Calculated properties

Calculations on tetragonal CoMnEuP$_2$ [I$\bar{4}$m2, no. 119] with PBEsol yield an electronic density of states near the Fermi level (within about 0.2 eV) of 0.836 states/eV per atom, a spin polarisation of the electronic states near the Fermi level of 43.65 % and a maximum spin magnetic moment on a single atom of 6.647 μB. Calculations on orthorhombic InZnMg$_2$ [Cmmm, no. 65] (using the Mg$_2$AuIn cell parameters) with r²SCAN+rVV10 yield an electronic density of states near the Fermi level (within about 0.2 eV) of 0.364 states/eV per atom. Calculations on monoclinic Ni$_2$FeTe$_4$ [C2/m, no. 12] (at 10 gigapascals) with LDA yield an electronic density of states near the Fermi level (within about 0.2 eV) of 0.756 states/eV per atom. With PBEsol, we obtain for hexagonal InNb$_4$C$_2$Te [P$\bar{6}$m2, no. 187] an electronic density of states near the Fermi level (within about 0.2 eV) of 0.485 states/eV per atom, a Voigt–Reuss–Hill shear modulus of 89.69 GPa, a Hill Young's modulus E$_H$ of 229.8 GPa, an elastic modulus C$_{11}$ of 292.4 GPa, an elastic modulus C$_{12}$ of 82.23 GPa and an elastic modulus C$_{13}$ of 136.3 GPa.